{"formula": "cubic double perovskite CdO6Sr2W", "xc": "PBEsol", "remark": "doubtful", "directional harmonic mean hole mass ⟨1/m_h*⟩⁻¹ [m₀]": 0.613}
{"formula": "ScAlSi2O7", "sg": "C2", "case": "+0.75% biaxial strain in the (100) plane", "xc": "PBE", "distance from aluminum to the furthest atom in its first coordination sphere [Å]": 2.016, "perpendicular strain ε_⊥ along the (100) normal [%]": -0.624}
{"formula": "PtS4Sn", "sg": "P2/m", "case": "at 1 GPa", "xc": "PET-OMat-S+D3(BJ) (machine-learned potential)", "cell volume per atom [Å³/atom]": 19.4}
{"formula": "CNbW", "sg": "R3m", "xc": "PET-MAD-S 1.6 (machine-learned potential)", "cell volume per atom [Å³/atom]": 13.2}
{"formula": "CGe2Si", "sg": "P-4m2", "case": "biaxial ε_∥ = +2%, (100) plane", "xc": "r2SCAN", "unit cell dimension c [Å]": 5.251, "density [g/cm^3]": 4.551, "average nearest-neighbor distance [Å]": 2.165, "minimum first-shell distance around Ge [Å]": 2.096, "distance from germanium to the furthest atom in its first coordination sphere [Å]": 2.352, "perpendicular strain ε_⊥ along the (100) normal [%]": -0.893}
{"formula": "O6Sc2SnSr", "sg": "R32", "xc": "HSE06", "calculated electronic band gap [eV]": 2.82}
{"formula": "K2PbPBr", "sg": "Cmmm", "xc": "HSE06", "remark": "doubtful: the step to a band edge, which was taken from another method's bands, may not hold here", "calculated electronic band gap [eV]": 0.00}
{"formula": "D022-TiGa3", "sg": "I4/mmm", "xc": "PBE", "remark": "without LO-TO splitting", "highest Γ-point phonon frequency [cm^-1]": 261}
{"formula": "ordered CoCl1.5I1.5", "sg": "Amm2", "xc": "PBE", "directional harmonic mean hole mass ⟨1/m_h*⟩⁻¹ [m₀]": 2.124}
{"formula": "Al2GaO6Sc", "sg": "R3", "xc": "GW (G0W0 from PBE)", "calculated electronic band gap [eV]": 6.64}
{"formula": "Sn2PbSi5", "sg": "Pm", "case": "+3.6% biaxial strain in the (001) plane", "xc": "LDA", "mean density of states in a window of roughly ±0.2 eV centred on E_F [states/eV per atom]": 0.063}
{"formula": "GeHfO8Si2", "sg": "Pm", "xc": "PBE", "formation enthalpy [eV/atom]": -2.48}